Calculations on cubic Cs₂TaI₆ in No. 225 with r²SCAN+rVV10 yield a minimum tantalum–iodine bond distance d_min of 2.80 Å and a minimum cesium–iodine bond distance d_min of 4.06 Å. Calculations on SrMn2F6 in P-31m with r²SCAN+U yield a shear modulus μ of 23.0 GPa, a Young's modulus of 61.8 GPa, a ν of 0.34, a theoretical density of 3.76 g/cm^3, a K of 64.0 GPa and a universal anisotropy of 1.3. With r²SCAN shifted to the HSE06 gap, we obtain for orthorhombic MgTeO₄ in No. 65 a refractive index in the long-wavelength limit of 1.88, an ε∞ of 3.54, an index of refraction n for 589 nm light of 1.92, a birefringence Δn at long wavelengths of 0.116, a Δn(589 nm) of 0.115 and a constringence of 31. With r²SCAN+U, we obtain for triclinic Ca₃LaCr₂Ti₂O₁₂ in No. 1 a ratio of bulk to shear moduli (K/G) of 1.78, a P-wave velocity VP of 8.29 km s⁻¹, a speed of sound (transverse waves) of 4.70 km s⁻¹, an average sound velocity of 5.22 km s⁻¹, a ΘD of 695 K and a κL,min of 2.0 W/m·K. With r2SCAN meta-GGA, we obtain for orthorhombic SrMgPt₂Ga₄ in No. 38 an ε2 at 3 eV excluding the intraband (Drude) term of 11 and an ε2 at 5 eV excluding the intraband (Drude) term of 6.4. With r²SCAN shifted to the HSE06 gap, we obtain for monoclinic ScSeS in No. 12 a calculated absorption threshold measured from the band-gap energy of 1.03 eV, a direct absorption onset at α = 10 μm⁻¹ of 2.35 eV, an optical absorption coefficient for vertical transitions at a wavelength of 589 nm of 4.9 per μm and an ideal solar cell efficiency for a 0.5 μm thick absorber with direct absorption only of 8.8 %. Calculations on KCdAsO4 in R-3 with HSE06 hybrid DFT yield a calculated lowest direct bandgap of 4.23 eV and a calculated band gap with SOC of 4.15 eV. With r2SCAN meta-GGA, we obtain for trigonal Sr₄V₂O₉ in No. 165 a m* of holes parallel to the (001) plane of 18 m_e. Calculations on La5YP6 in C2/m with r²SCAN+rVV10 yield an ε2 at 3 eV excluding the intraband (Drude) term of 7.9 and an ε2 at 5 eV excluding the intraband (Drude) term of 7.6. With r2SCAN meta-GGA, we obtain for Li2AgTcCl8 in C2/m a mean Li Bader volume of 3.9 Å3, a mean Ag Bader volume of 17.7 Å3, a mean Tc Bader volume of 12.3 Å3 and a mean Cl Bader volume of 30.5 Å3. With r²SCAN+SOC, we obtain for tetragonal TaCo₄Zn₃ in No. 139 a m_orb(Co) for M ∥ [1 −1 0] of 0.064 μ_B and a Co orbital moment for magnetization along the c axis of 0.056 μ_B. Calculations on rhombohedral Ag₂Ga₁₃ in No. 166 with r2SCAN meta-GGA yield an absorption cross section per unit volume of a small sphere in water from 400 to 700 nm of 7.6 μm²/μm³ and an absorption cross section per unit volume of a small sphere in water from 700 to 1350 nm of 2.6 μm²/μm³. Calculations on Sc3Ni2IrSn3 in P-62m with r2SCAN meta-GGA yield an absorption cross section per unit volume of a small sphere in water from 400 to 700 nm of 12 μm²/μm³ and an absorption cross section per unit volume of a small sphere in water from 700 to 1350 nm of 4.1 μm²/μm³. With r²SCAN+rVV10, we obtain for C11H11BrO2S in Cc an electron band mass of 4.90 m_e. Calculations on monoclinic HfZrNiP in No. 11 with r2SCAN meta-GGA yield an atomic volume of 16.4 Å^3/atom. With r2SCAN meta-GGA, we obtain for YRhIrB2 in I-4m2 a Drude plasma energy ħΩ_p of 5.05 eV, a √⟨v_F²⟩ of 7.43 ×10⁵ m/s, a resistivity–mean free path product (ρλ) of 14.8 ×10⁻¹⁶ Ω m², a smallest principal plasma frequency of 4.49 eV, a ħω_p (max) of 6.01 eV and a resistivity–mean free path product along the best axis of 10.9 ×10⁻¹⁶ Ω m².